First-principles data

crystal, space group, system, theory, remark, electron band mass [m0]
rhombohedral InNaS₂, R3̄m, -, DFT (PBEsol), doubtful, 0.40
monoclinic GeHfIn₄O₁₄Si₂, Cm, -, r2SCAN meta-GGA, -, 0.36
Ge2SSe, P21/m, -, rev-vdW-DF2, -, 0.25
monoclinic Al₄MgN₈Zn₅, C2, -, DFT (PBEsol), -, 0.26
Zn2Cd6S3Se5, Cm, -, DFT-LDA, -, 0.09
trigonal SSeZr, P3m1, "nanosheet, 5L", r2SCAN+D3(BJ), -, 0.49
SnGeS4, I41/a, -, PBE+D3(BJ), -, 0.20
trigonal Al₂B₃GaN₃P₃, P31m, -, r2SCAN meta-GGA, -, 0.28
rhombohedral CGa₂S, R3m, -, r2SCAN meta-GGA, -, 0.33
orthorhombic GeO₁₆SiSn₆, Pmmm, -, LAK, -, 0.25
Ga2ScInO6, R3, -, DFT (PBE), -, 0.28
HfSn2SiO8, P-1, -, WC, -, 0.29
YNbO4, P21, -, DFT (PBEsol), -, 1.48
monoclinic CdMg₃S₃Se₃Zn₂, Cm, -, DFT (PBEsol), -, 0.16
tetragonal CdF₄Mg, P4/mmm, -, DFT (PBE), -, 0.45
Sc3B2AlN6, Cm, -, WC, -, 0.65